Simulation summary

crystal, space group, case, functional, remark, result
Al3As4Ga(001) slab, P-4m2, -, r2SCAN, -, γ_surf 1.0 J m-2
Al2BeGeN4, Pmn21, temperature: 300, r2SCAN, -, "highest principal lattice thermal conductivity (LTC) at 300 K from an r2SCAN phonon BTE calculation 79.72 W/m-K; r2SCAN-BTE orientationally averaged lattice thermal conductivity at 300 K in the isotopically pure limit 85.02 W/m-K; r2SCAN BTE 4ph share of heat-carrying phonon scattering at T = 300 K 1.4 %; phonon MFP at 50% of cumulative κ_L at 300 K from the Boltzmann transport equation with r2SCAN 311.6 nm; lattice thermal conductivity along the a axis at 300 K from the Boltzmann transport equation with r2SCAN 79.72 W/m-K; lattice thermal conductivity along the b axis at 300 K (BTE, r2SCAN) 75.64 W/m-K"
CsLaS2SeTl2, P21/m, -, r2SCAN+rVV10, -, average volume per atom 35 Å³ per atom
CuPtO2, Pmna, temperature: 300, r2SCAN+U, without scattering by spins, "lattice thermal conductivity along the most conductive direction at 300 K (BTE, r2SCAN+U) 57.60 W/m-K; average κ_L at 300 K without isotope scattering (r2SCAN+U, phonon BTE) 52.71 W/m-K; κ_ph,a (300 K, r2SCAN+U BTE) 57.60 W/m-K; lattice contribution to the thermal conductivity along b at 300 K (Peierls–Boltzmann equation, r2SCAN with a Hubbard U correction) 42.18 W/m-K; κ_L along c at 300 K (r2SCAN+U, phonon BTE) 54.89 W/m-K"